First-principles data

1. La3BN4 (Pna2_1): r²SCAN mass density 6.38 g cm⁻³, energy relative to competing phases 38 meV per atom, cohesive energy per atom 6.16 eV per atom
2. NiMnFeCl6 (Pnn2): r²SCAN largest local moment 4.37 μ_B, spontaneous magnetization 0.00 T, magnetic energy difference ΔE = E_other − E_FM (lowest-energy other order) -62 meV per magnetic atom
3. YRu (Pm-3m): r²SCAN net spin moment 0.00 Bohr magnetons per atom
4. MnS3 (C2/m): PBE mass density 3.63 g cm⁻³, energy relative to competing phases 171 meV per atom, cohesive energy per atom 3.53 eV per atom, electronic DOS g(E_F) 0.33 per eV per atom